Simulation summary

Calculations on AlTaO4 in I-4m2 (-1% biaxial strain in the (001) plane) with DFT-PBE yield a unit-cell edge length a of 3.800 Å, a lattice constant c of 9.697 Å, a crystallographic density D$_{x}$ of 6.449 g cm⁻³, an average nearest-neighbor distance of 1.947 Å, a distance from oxygen to the closest atom in its first coordination shell of 1.943 Å and a maximum first-shell bond length around oxygen of 2.017 Å. Measurements on unstrained AlTaO4 (alumotantite, Pbcn) find a density of 7.47 g/cm³.

With DFT-PBEsol, we obtain for SnGe$_{3}$Si$_{8}$ in P3m1 (under biaxial strain of +2.4% in the (0001) plane, other dimensions fixed) a theoretical energy gap of 0.00 eV.

Calculations on β-molybdenum digermanide with PET-OMat-S (machine-learned potential) (remark: without LO-TO splitting) yield an ω$_{max}$(Γ) of 242 1/cm.

With DFT (LDA), we obtain for TiSnSe4 in P3m1 a minimum optical phonon frequency ω$_{min}$ at the Γ point (imaginary modes negative) of 20.17 1/cm.

With PBE+D3(BJ), we obtain for Hf2ZrSSe5 in P3m1 (-1.6% biaxial strain in the (0001) plane) a lattice strain perpendicular to the (0001) planes of 0.599 %.

Calculations on rock-salt calcium sulfide in Fm-3m with DFT-PBE yield a relative permittivity ε$_{r}$ (electronic contribution, averaged over directions) of 4.988, a directionally averaged long-wavelength refractive index of 2.233 and a birefringence (n$_{e}$ − n$_{o}$) of 0.000.

With HSE06@PBE, we obtain for Sn2Pb4Se3Te3 in Cm a theoretical minimum direct band gap of 0.433 eV.

With DFT (r2SCAN), we obtain for MnGa2O4 in Fd-3m (remark: not the ground state; doubtful) a m$_{h}$* (harmonic average over directions) of 1.360 m0.

Calculations on an ultrathin sheet of copper gallium telluride (CuGaTe$_{2}$) with PBE+SOC yield a density of states within about 0.2 eV of the Fermi energy of 0.612 states/eV per atom.

With DFT-PBE, we obtain for RbLiTaNbO6 in R3 (on the lattice of KLiTaNbO6) a theoretical minimum direct band gap of 2.697 eV.

Calculations on SiSn in P63/mmc with DFT (LDA) yield a volume per atom of 21.6 Å³/atom.

Calculations on Ta3Mn3Al2 in R3m with PET-OMat-S (machine-learned potential) yield an elastic tensor component C$_{44}$ of 61.35 GPa, a ν$_{H}$ of 0.344, a longitudinal wave velocity of the polycrystalline aggregate of 4.634 km/s, a transverse acoustic velocity v$_{T}$ in polycrystalline form of 2.257 km/s and a Debye characteristic temperature from elastic data of 308.7 K.